DFT results

SrNiPdO4 (Imma) by r2SCAN+U -> gap slope with pressure -11.5 meV/GPa, theoretical gap slope with log volume 1.15 eV, log moment slope with log volume -0.03, hydrostatic bulk modulus 101 GPa
Y2CrZnC (P4/mmm) by r²SCAN -> interband ε2 (3 eV) 11, interband ε2 (5 eV) 5.7
K2AcIO6 (Fm-3m) by r²SCAN -> electrons per atom (filled shells, I 5p) 1.4, band centre from the valence band top (filled shells, I 5p) -5.56 eV, electrons per atom (filled shells, O 2p) 4.9, band centre from the valence band top (filled shells, O 2p) -1.84 eV
La6CTe5 (C2/m) by r2SCAN+rVV10 -> theoretical band gap with spin-orbit coupling 0.00 eV
Na2CeMnCl8 (P2/m) by r2SCAN+U+rVV10 shifted to the HSE06 gap -> refractive index at 589 nm (along b) 1.59, refractive index at 589 nm (at 39° from a) 1.87, refractive index at 589 nm (at 43° from c) 1.92
ScTiZn6 (P-6m2) by r²SCAN -> unscreened plasma energy of free electrons 3.81 eV, least unscreened plasma energy over polarisations 3.73 eV, lowest plasmon 14.19 eV, plasmonic quality −ε1/ε2 at 633 nm 0.07, sunlight absorbed by an opaque piece 41 %, daylight through a 10 nm film 30 %
Sc2Ni4Ga3 (Cmce) by r²SCAN -> states at the Fermi level per eV per atom of its element (Sc 3d) 0.67, states at the Fermi level per eV per atom of its element (Ni 3d) 0.44, states at the Fermi level per eV per atom of its element (Ga 4s) 0.040, states at the Fermi level per eV per atom of its element (Ga 4p) 0.35
LaSc2Mg (Immm) by r²SCAN -> plasma frequency 2.29 eV, rms Fermi velocity 2.57 ×10⁵ m/s, resistivity times mean free path 25.6 ×10⁻¹⁶ Ω m², lowest plasma frequency 1.18 eV, highest plasma frequency 2.92 eV, resistivity times mean free path along best axis 16.1 ×10⁻¹⁶ Ω m²
Co6Ge2P (P-62m) by r²SCAN -> colour CIELAB (L*) 78, colour CIELAB (a*) 3, colour CIELAB (b*) 4, colour CIELAB (C*) 5
Rb2KCdF5 (Immm) by r²SCAN -> mean Bader charge (Rb) 0.89 e, mean Bader charge (K) 0.92 e, mean Bader charge (Cd) 1.46 e, mean Bader charge (F) -0.83 e
C8H24AsGaSi2 (P-1) by r2SCAN+rVV10 -> theoretical least direct gap 4.31 eV
Ca2PdZn (P2_1/m) by r²SCAN -> unscreened plasma energy of free electrons 4.46 eV, least unscreened plasma energy over polarisations 3.45 eV, lowest plasmon 8.61 eV, plasmonic quality −ε1/ε2 at 633 nm 0.70, sunlight absorbed by an opaque piece 34 %, daylight through a 10 nm film 41 %